Calculated properties

Compound & Case & Theory & Remark & Result \\
\hline
low-density amorphous structure of InGaZnO$_4$ at 5.53 grams per cubic centimetre & O atom (bonded to 2 In, 1 Ga and 1 Zn at 1.87 to 2.53 Å), undefected host, quenched structure no. 4 & r²SCAN & such values missed their lab check; a learned potential made the glass & ¹⁷O quadrupolar coupling constant C_Q 3.83 MHz; quadrupolar asymmetry 0.37 \\
a-In$_2$O$_3$ & O atom (bonded to 3 In at 2.06 to 2.16 Å), undefected host, quenched structure no. 4 & r2SCAN with semicore states & such values missed their lab check; a learned potential made the glass & ¹⁷O quadrupolar coupling constant C_Q 4.37 MHz \\
amorphous In-Ga-Zn oxide (In:Ga:Zn = 1:1:2) & O atom (bonded to 2 In, 1 Ga and 1 Zn; to 1 In, 1 Ga and 1 Zn without the defect; 2.96 Å from the defect) at an O vacancy holding two H (charge 0; as two H on metals; the missing O was bonded to 1 In, 1 Ga and 2 Zn; nearest metals In at 1.9 Å, Zn at 2.4 Å, Zn at 2.4 Å, Ga at 2.7 Å and Zn at 3.4 Å) & HSE06 on r2SCAN geometries & such values missed their lab check; a learned potential made the glass; includes a lasting rearrangement of the glass & ¹⁷O quadrupolar coupling constant C_Q 1.65 MHz \\